First-principles data

HISS run on MgCd2Hg2Se5 [I-4m2], -2.4% strain applied along the [110] axis finished: calculated bandgap energy = 1.2 eV
rSCAN run on Y2Rh4Al3Ga [Amm2] (remark: doubtful: it includes the strain energy of another functional's geometry) finished: mixing enthalpy with respect to I4/mmm YRh2Ga2 and I4/mmm YRh2Al2 = -5.561 meV atom⁻¹
SevenNet-l3i5 (machine-learned potential) run on ZrV4W [F-43m] finished: minimum optical phonon frequency ω_min at the Γ point (imaginary modes negative) = 48.89 1/cm
HSE06 run on Ti2PtAg [P4/mmm] finished: calculated bandgap energy = 0.0 eV
LDA run on K2CaCdBi2 [P-4m2] finished: volume per atom = 33 Å^3/atom
r2SCAN run on LaYCuZn [F-43m], cell parameters taken from LaYAgZn finished: electronic DOS in a window of about ±0.2 eV centered on the Fermi energy = 0.785 states/eV per atom, mean Fermi velocity ⟨vF⟩ = 3.927 10⁵ m/s, polarization-averaged intraband plasma energy = 3.893 eV, bulk resistivity × MFP, directional mean = 15.54 10⁻¹⁶ Ω m²
PBEsol run on Ti6InGaN2 [Fm-3m] finished: volume per atom = 14 Å^3/atom
PET-OMat-S (machine-learned potential) run on PrCoCuB2 [F222] (remark: doubtful: the cell and its end members may not have kept one structure) finished: mixing enthalpy with respect to I4/mmm PrCo2B2 and I4/mmm PrCu2B2 = 102.1 meV atom⁻¹
WC run on WIr2Si2 [P-3m1] finished: electronic DOS in a window of about ±0.2 eV centered on the Fermi energy = 0.722 states/eV per atom
r2SCAN run on alpha-YC2 finished: electronic DOS in a window of about ±0.2 eV centered on the Fermi energy = 0.248 states/eV per atom, mean Fermi velocity ⟨vF⟩ = 9.624 10⁵ m/s
LDA run on Fe2AlSi [Fm-3m] finished: electronic DOS in a window of about ±0.4 eV centered on the Fermi energy = 0.810 states/eV per atom
HSE06 run on MgCd3SeSTe2 [Pm] finished: calculated minimum direct energy gap = 1.621 eV
AK13 run on Ga3AlP3Sb [Amm2] finished: calculated bandgap energy = 1.3 eV
LDA run on WInO4 [C2/m] (remark: doubtful: it includes the strain energy of another functional's geometry) finished: ΔEf = -2.2 eV per atom
LDA run on SnSTe [F-43m] finished: electronic DOS in a window of about ±0.4 eV centered on the Fermi energy = 0.356 states/eV per atom
MS0 run on RbLaSnBr6 [P312], +2% (11-20) biaxial strain finished: calculated minimum direct energy gap = 3.561 eV
HISS run on GaSbNP [P3m1] finished: bulk modulus B0 = 73 GPa
optPBE-vdW run on Ag2CdSiS4 [I-42m] finished: volume per atom = 23 Å^3/atom
PBEsol run on AgCuCdSnSe2S2 [P1] finished: bulk modulus B0 = 62 GPa
r2SCAN+SOC run on Ti4Ni4In2BiSb [I-4], -0.5% biaxial strain in the (001) plane finished: calculated minimum direct energy gap = 0.493 eV
PBEsol run on Sr2RhAl [R3m] finished: bulk modulus B0 = 27 GPa
PET-OMat-S (machine-learned potential) run on AgGaSSe [I2_12_12_1] finished: mean κ_lat (T = 300 K) = 0.939 W/(m·K), isotropic average of the lattice thermal conductivity tensor at 300 K in the absence of isotopic disorder = 0.943 W/(m·K)
PET-OMat-S (machine-learned potential) run on BaSrMgIn [F-43m] finished: volume per atom = 37 Å^3/atom
r2SCAN run on CsHS [P2_1/m] finished: static k value = 6